BaAg2CuF8 in No. 82, point defect V(Ag)× (4-fold site), 24-atom supercell, referenced to the pure elements | PBEsol | formation enthalpy 3.4 eV